First-principles data

When GeMg$_{4}$SeTe$_{4}$ [I4/mmm] (under 4 GPa) is calculated with PBEsol0, the theoretical band gap is 1.72 eV.
We ran rVV10 on PdGa$_{2}$S$_{4}$ [C2/m] and found that its theoretical band gap is 0.00 eV.
When AlGa$_{2}$PAs$_{2}$ [I$\bar{4}$m2] is calculated with HSEsol, the theoretical band gap is 2.00 eV.
When AgInAt$_{4}$ [I$\bar{4}$] (-0.8% equibiaxial strain in (001)) is calculated with HSE06, the theoretical band gap is 2.12 eV.
When monoclinic ZnWO$_{4}$ is calculated with PBEsol, the theoretical band gap is 2.85 eV.
We ran LAK on MgScCu$_{4}$ [F$\bar{4}$3m] (uniaxial [111] strain of -2%) and found that its theoretical band gap is 0.00 eV.
When NbPt$_{2}$Ni [C2/m] is calculated with HSE06, the theoretical band gap is 0.00 eV.
When LaRhNiP$_{2}$ [I$\bar{4}$m2] is calculated with r²SCAN-L, the theoretical band gap is 0.00 eV.
We ran TPSS on Pt5Mg [P4/mmm] and found that its theoretical band gap is 0.00 eV.
When 2H-ScCuO2 [P63/mmc] (+2% uniaxial strain along [0001], other dimensions held) is calculated with HSE06, the theoretical band gap is 3.68 eV. In the lab, unstrained ScCuO2 (phase not stated) shows an optical gap of 3.3 eV.
When SnHfSiGeO$_{7}$ [P1] is calculated with sX-LDA, the theoretical band gap is 3.79 eV.
When Ca$_{4}$P$_{2}$ClI [R$\bar{3}$m] is calculated with HSE06, the theoretical band gap is 2.42 eV.
We ran PBEsol on weberite-type La$_{3}$TaO$_{7}$ [Cmcm] and found that its theoretical band gap is 3.43 eV. In the lab, it shows a band gap of 4.6 eV (orthorhombic weberite).
When Cu$_{2}$GaSi [P4/mmm] is calculated with HSE06, the theoretical band gap is 0.00 eV.
When WPt$_{2}$Co [Cmmm] is calculated with HSE06, the theoretical band gap is 0.00 eV.
We ran HSE06 on Lu$_{2}$Zn$_{2}$Al$_{4}$SiGe [Amm2] (in the unit cell of La$_{2}$Zn$_{2}$Al$_{4}$SiGe) and found that its theoretical band gap is 0.00 eV.
When ZnScAlSe3Te [P1] (on the lattice of ZnGaAlSe3Te) is calculated with evGW@r²SCAN, the theoretical band gap is 3.17 eV.
When TiSiO$_{4}$ [Cmmm] (in the unit cell of SnSiO$_{4}$) is calculated with GW (G0W0@HSE06), the theoretical band gap is 3.05 eV.
When ScTaP$_{2}$ [R$\bar{3}$m] is calculated with PBEsol, the theoretical band gap is 0.00 eV.
When InAl3Sb2As2 [P3m1] is calculated with PBE0, the theoretical band gap is 1.07 eV.
When InSn [P4/mmm] is calculated with HISS, the theoretical band gap is 0.00 eV. Experimentally, InSn (phase not stated) has a band gap of 0 eV (a metal, no gap).
We ran HSE06 on Hg$_{4}$CdSeTe$_{4}$ [R3m] and found that its theoretical band gap is 0.00 eV.
When MgCd$_{2}$SeTe$_{2}$ [Cm] is calculated with GW (G0W0@r²SCAN), the theoretical band gap is 2.20 eV.
We ran GW (G0W0@PBEsol) on Rh3Co [Pm-3m] and found that its theoretical band gap is 0.00 eV.
We ran DD-r²SCANH on GaAl3PAs3 [R3m] and found that its theoretical band gap is 2.32 eV.
When Cu$_{3}$Ti [Fm$\bar{3}$m] is calculated with N12-SX, the theoretical band gap is 0.00 eV.
When In$_{2}$Al$_{3}$As$_{4}$Sb [Cm] is calculated with r²SCAN-L, the theoretical band gap is 1.01 eV.
When Mo$_{2}$ZrCN$_{2}$ [I4/mmm] is calculated with HLE17, the theoretical band gap is 0.00 eV.
We ran HSE06 on NiSnF$_{6}$ [R$\bar{3}$] (under 5 GPa) and found that its theoretical band gap is 5.40 eV.
We ran HSE06+D3(BJ) on Sc$_{3}$BiSe$_{4}$Cl$_{4}$ [Cm] and found that its theoretical band gap is 2.77 eV.
When MgCdHg$_{2}$Se$_{4}$ [I$\bar{4}$2m] is calculated with HSE06, the theoretical band gap is 1.11 eV.
We ran rSCAN on Li$_{2}$Hg$_{2}$PSb [R3m] (uniaxial [1$\bar{1}$00] strain of -0.5%) and found that its theoretical band gap is 0.00 eV.